{"compound": "Ca2 Cu9 Sr1", "space_group": "C2/m", "system": "(100) facet, slab thickness = 8.4 Å", "method": "HISS", "remark": "doubtful: it includes the strain energy of another functional's geometry", "γ_surf [J m⁻²]": 0.80}
{"compound": "Ga5PSb4", "space_group": "I-4", "system": "neutral Ga-on-P antisite, 40-atom cell", "method": "r²SCAN", "avg. 1NN radial relaxation around the defect (+ outward, − inward) [Å]": 0.039, "largest displacement of a host atom [Å]": 0.067}
{"compound": "SrO2", "space_group": "Immm", "method": "r²SCAN", "theoretical band-gap energy [eV]": 2.59}
{"compound": "Ga1 N4 P1 Zn2", "space_group": "I-4", "method": "GGA-PBEsol", "formation energy per atom [eV per atom]": -0.54}
{"compound": "Zr2SbP", "space_group": "P63/mmc", "method": "r²SCAN", "electronic density of states near the Fermi level (within about 0.2 eV) [states/eV per atom]": 0.248}
{"compound": "alpha-UO3", "space_group": "P-3m1", "system": "(10-10) facet, slab thickness = 19.5 Å", "method": "PBEsol+U", "ionisation energy [eV]": 7.31}
{"compound": "H-phase Ti2AlN", "system": "chlorine atom occupying a nitrogen lattice site, sublattice concentration 1/8", "method": "r²SCAN", "electronic density of states near the Fermi level (within about 0.4 eV) [states/eV per atom]": 0.441}
{"compound": "Ba4 O10 Ti3", "space_group": "Fmm2", "system": "phosphorus atom occupying an oxygen lattice site (site 2 of 4), sublattice concentration 1/20", "method": "SevenNet-0+D3(BJ) (machine-learned potential)", "ΔE_sub [eV]": 5.21}
{"compound": "TiMoSe4", "space_group": "C2/m", "system": "sheet, 1 layer", "method": "r²SCAN+D3(BJ)", "energy of cleavage [J m⁻²]": 0.45}
{"compound": "Mg1 S3 Zn2", "space_group": "Cmc2_1", "system": "neutral oxygen at an interstitial site, 48-atom cell, μ_i = μ_i(pure element)", "method": "r²SCAN", "formation enthalpy [eV]": -0.65}
{"compound": "In5 Mg1 Zr2", "space_group": "Pbam", "system": "lead atom occupying an indium lattice site (site 2 of 3), sublattice concentration 1/20", "method": "HSE", "remark": "doubtful: it includes the strain energy of another functional's geometry", "ΔE_sub [eV]": 0.86}
{"compound": "NiV2O6", "space_group": "Amm2", "system": "(010) surface, 8.0 Å film", "method": "HSE", "conduction band minimum below the vacuum level [eV]": 6.27}
{"compound": "C1 S1 Se1 Ta2", "space_group": "P2/m", "method": "rVV10", "electronic density of states near the Fermi level (within about 0.4 eV) [states/eV per atom]": 0.254, "enthalpy of mixing ΔH_mix from the R-3m end members Ta2CS2 and Ta2CSe2 [meV atom⁻¹]": -0.612}
{"compound": "C3 Si2 Sn3", "space_group": "Cm", "method": "GGA-PBEsol", "theoretical band-gap energy [eV]": 0.33}
{"compound": "Ag1 In1 Sn1 Te4", "space_group": "I-4", "system": "lead atom occupying a tin lattice site, sublattice concentration 1/5", "method": "r²SCAN", "ΔE_sub [eV]": 0.43}
{"compound": "Ga1 Ni2 Sc3", "space_group": "P4/mmm", "system": "(110) facet, slab thickness = 11.2 Å", "method": "r²SCAN", "electronic density of states near the Fermi level (within about 0.2 eV) [states/eV per atom]": 0.709}
{"compound": "Bi2 O7 Ti2", "space_group": "C2/m", "method": "HSE", "unit cell dimension a [Å]": 7.511, "lattice constant b [Å]": 8.697, "c-axis length [Å]": 5.149, "density ρ [g cm⁻³]": 6.231, "⟨d_NN⟩ [Å]": 1.886, "angle between the a and c axes of the conventional cell [deg]": 97.48}
{"compound": "NbSe2IBr", "space_group": "P-1", "system": "S substituting for I, 1 in 6", "method": "r²SCAN+D3(BJ)", "net spin magnetisation per cell [μ_B]": 1, "highest spin moment of any atom [μ_B]": 0.491}
{"compound": "Sn1 Ti2", "system": "(10-10)-oriented film, ~8 Å thick", "method": "GGA-PBEsol", "electronic density of states near the Fermi level (within about 0.2 eV) [states/eV per atom]": 1.228}
{"compound": "PdNi2B", "space_group": "Cmcm", "method": "PET-OMat-S (machine-learned potential)", "lowest optical phonon frequency at Γ (imaginary shown as negative) [cm-1]": 116.2}
{"compound": "Fe4Ir", "space_group": "I4/m", "system": "(110) surface, 9.1 Å film", "method": "HSE", "vacuum work function [eV]": 3.61}
{"compound": "Mg2GaBiN4", "space_group": "Pmc21", "method": "HSE", "theoretical band-gap energy [eV]": 1.06}
{"compound": "As4 Ni3 Pd1 Zr3", "space_group": "Pm", "system": "neutral arsenic vacancy (next to 2 Ni, 2 Pd and 3 Zr), calculated in a cell of 33 atoms", "method": "DFT-LDA", "electronic density of states near the Fermi level (within about 0.4 eV) [states/eV per atom]": 0.495}
{"compound": "juangodoyite Na2CuC2O6", "system": "silver atom occupying a sodium lattice site, sublattice concentration 1/8", "method": "HSE12s", "theoretical energy of the lowest unoccupied state relative to the highest occupied state [eV]": 4.806, "net spin magnetisation per cell [μ_B]": 4, "highest spin moment of any atom [μ_B]": 0.813}
{"compound": "Al2 Sc9 Zr1", "space_group": "P4/mmm", "system": "neutral aluminum on the scandium site (site 1 of 4), 24-atom cell, μ_i = μ_i(pure element)", "method": "GGA-PBEsol", "formation enthalpy [eV]": -0.76}
{"compound": "TiTaN", "space_group": "P3m1", "system": "C substituting for N, 1 in 9", "method": "GGA-PBEsol", "ΔE_sub [eV]": 1.66}
{"compound": "Ir1 Nb2 Si2", "space_group": "C2/m", "method": "SCAN+rVV10", "electronic density of states near the Fermi level (within about 0.4 eV) [states/eV per atom]": 0.445}
{"compound": "Bi2 P1 Sn4", "space_group": "R-3m", "system": "neutral tin vacancy (3-fold site), 28-atom cell, μ_i = μ_i(pure element)", "method": "r²SCAN+SOC", "remark": "doubtful", "formation enthalpy [eV]": 0.28}
{"compound": "orthorhombic LuFeO3", "space_group": "Pnma", "system": "(100) surface, 5.5 Å film", "method": "PBEsol+DMFT", "largest long-lived d-shell local moment in the paramagnetic state [μ_B]": 4.645, "largest instantaneous d-shell magnetic moment [μ_B]": 4.678}
{"compound": "Pt1 S1 Sb1", "space_group": "P2_13", "system": "neutral antimony vacancy, calculated in a cell of 24 atoms", "method": "r²SCAN", "avg. 1NN radial relaxation around the defect (+ outward, − inward) [Å]": 0.076, "largest displacement of a host atom [Å]": 0.094}
{"compound": "Ag1 Au1 Ca1 Sr1", "system": "(110)-oriented film, roughly 8 Å in thickness, outermost Ag sites occupied by Zn", "method": "MS-PBEl", "electronic density of states near the Fermi level (within about 0.2 eV) [states/eV per atom]": 0.833}
{"compound": "Ge1 Mo3 Nb3 Sn1", "space_group": "R3", "system": "neutral germanium on the molybdenum site, calculated in a cell of 32 atoms", "method": "HSE", "electronic density of states near the Fermi level (within about 0.4 eV) [states/eV per atom]": 0.421}